DFT results

Q: What does PET-OMAD-S (machine-learned potential) give for NbPtGa (#216) (+1% uniaxial strain along [001])?
A: The strain energy is 0.713 meV per atom and the applied uniaxial stress (σ > 0 for tension) is 1.259 GPa.

Task: estimate the PET-OMAD-S (machine-learned potential) result for IrCuZnSn (#119).
Answer: stiffness matrix element C44 56.91 GPa, Poisson's ratio (Voigt–Reuss–Hill average) 0.371, polycrystalline longitudinal elastic wave velocity v_l 4.236 km/s, aggregate shear-wave velocity V_S 1.918 km/s and Debye temperature from elastic wave velocities 262.8 K